Simulation summary

compound & symmetry & case & theory & result \\
\hline
ordered Hg$_{0.2}$Zn$_{0.8}$Te & R3m, #160 & under an applied pressure of 1.5 GPa & HSE06 & calculated band gap 1.40 eV \\
ScMo2Al4 & I4/mmm & - & HSE06 & formation energy per atom -0.42 eV atom⁻¹ \\